Q: What does r2SCAN+rVV10//rev-vdW-DF2 give for decomposition of adsorbed CHOH to adsorbed CH and adsorbed OH on the Ru(0001) surface (remark: not checked against measurements)?
A: The ΔE$_{rxn}$ (species adsorbed separately) is -1.39 eV.